1. orthorhombic La2GeP (Cmcm, no. 63): r2SCAN ΔHf -1.38 eV per atom